Calculated properties

Calculations on RbKNiSb2 (space group #63) with DFT-PBE yield a largest spin moment on one atom of 0.000 μB.